Computed values

With rev-vdW-DF2, we obtain for the band of the Si-O stretch of O bonded to Al and Si (mixed with the Al-O stretch of O bonded to Al and Si; one mode per cell) at the reacting site after the step Al-O-H* + HfCl4 → Al-O-HfCl3* + HCl (earlier: AlMe3 monomer binds at O-H and loses Me as CH4, then H2O replaces the grafted group's Me with OH, releasing CH4 (twice)) on SiO<sub>2</sub>(101) (α-cristobalite, 4.9 single silanols/nm²) (in-plane cell area of 1.6 nm²) (remark: such values missed their lab check in r2SCAN+rVV10; the product may have lower forms) a harmonic wavenumber of 1093 cm-1.